Q: What does r²SCAN give for interstitial hydrogen paired with a substitutional zirconium impurity at the lanthanum site in A-type lanthanum sesquioxide (charge state -2) (remark: such values missed their lab check, which had only other elements)?
A: The average change in lanthanum 3d binding energy from its perfect-crystal value for 2 atoms 6.3 Å from the defect center (initial-state approximation) is -0.27 eV.